DFT results

| Formula | Space group | Method | Fermi-level density of states [per eV per atom] |
|---|---|---|---|
| Ca2MgPd5Zn2 | #127 | r²SCAN | 0.41 |